1. monoclinic ordered Ge₀.₇₅Si₀.₂₅S₂(0 0 1) (P2₁/m, monoclinic): r²SCAN+rVV10 ionization potential 6.32 eV